Task: estimate the r2SCAN meta-GGA result for AlCaGa₃(100) (I4mm, tetragonal) (t_film = 13.0 Å).
Answer: work function 3.95 eV

Task: estimate the r2SCAN meta-GGA result for AgBaCuSb₂(100) (P4/nmm, tetragonal) (t_film = 7.1 Å).
Answer: work function 4.00 eV

Q: What does DFT (PBEsol) give for the point defect V_I (q = 0) in a sheet of CdI₂ (cell size N_atoms = 36) (remark: doubtful)?
A: The work function is 3.73 eV.

Task: estimate the r2SCAN meta-GGA result for GaIrMgTi(110) (F4̄3m, cubic) (t_film = 10.9 Å).
Answer: work function 4.00 eV

Task: estimate the DFT-LDA result for the (11-20) surface of Mo2CoNiSi2 (R3m) (3.9 Å film).
Answer: work function 4.96 eV

Task: estimate the HSE06 hybrid DFT result for CaGaInLa(110) (F4̄3m, cubic) (t_film = 8.0 Å) (remark: doubtful: the cell's symmetry or starting geometry may have kept it from a lower structure).
Answer: work function 3.46 eV

Q: What does DFT (PBEsol) give for cubic H₂Sm(111) (t_film = 9.4 Å)?
A: The work function is 3.08 eV.

Task: estimate the HSEsol result for GaReSi(110) (P4/nmm, tetragonal) (t_film = 6.7 Å).
Answer: work function 4.39 eV